Compound, Case, Theory, Remark, "Arrhenius activation energy at 250 °C, relative to the adsorbed state [eV]", log10(k/s⁻¹) from the adsorbed state at 250 °C, log10(k_−1/s⁻¹) for the reverse step at 250 °C, "log10(r_fwd / s⁻¹) per site at 250 °C, reverse reaction neglected"
"methyl-terminated amorphous SiO2 with residual OH (2.8 Si-CH3 and 1.4 OH per nm²), a model of SiOCH", "reaction [C4H6O2]H* + RuO4 → [C4H6O2]ORuO2(OH)* at a full inhibitor layer of butanoic acid (bound by nPrCOOH + OH* → C4H7O2* + H2O; 0.7 per nm²), in-plane cell area 1.45 nm², pressure of the gas 10 Pa", transition-state theory on optB88-vdW//r2SCAN+rVV10, not checked against measurements; one patch of a glass that a learned potential made; the slab may have a lower form; with estimated vibrations, 0.89, 3.6, 1.5, -4.3